{"compound": "Co₃GeIrSi₃", "space_group": "R3", "system": "P = 2.5 GPa", "method": "PBE", "computed bandgap energy [eV]": 0.00}
{"compound": "ordered AlP₀.₂₅As₀.₇₅", "space_group": "Pmm2", "method": "SCAN", "computed bandgap energy [eV]": 1.61}
{"compound": "CdI2-type HfSe₂", "method": "HSE06", "computed bandgap energy [eV]": 0.91, "measured": "band gap = 1.13 eV"}
{"compound": "AgAsClIn", "space_group": "I2₁2₁2₁", "system": "-1% equibiaxial strain in (001)", "method": "PBE", "remark": "doubtful: the gap is so narrow that the bands may be crossed or inverted", "computed bandgap energy [eV]": 0.10}